Simulation summary

Q: What does r2SCAN give for InP (indium phosphide) (F-43m, no. 216) (under uniaxial tension along [100], all other stress components relaxed)?
A: The bond distance r_In–P (bond with the largest elongation, ε_tensile = 12.5%) is 2.609 Å, the bond distance r_In–P (bond with the largest elongation, ε_tensile = 15%) is 2.624 Å, the bond distance r_In–P (bond with the largest elongation, ε_tensile = 17.5%) is 2.640 Å, the bond distance r_In–P (bond with the largest elongation, ε_tensile = 20%) is 2.658 Å, the bond distance r_In–P (bond with the largest elongation, ε_tensile = 22.5%) is 2.678 Å and the bond distance r_In–P (bond with the largest elongation, ε_tensile = 25%) is 2.698 Å.